{"compound": "IrMoTa2", "space_group": "Fm-3m, cubic", "method": "r2SCAN+SOC", "volume [Å³/atom]": 16.2}